Calculated properties

Within PBEsol, SrCa2ZnN (space group Pmmm) is found to have a density of states within about 0.4 eV of the Fermi energy of 0.703 states/eV per atom.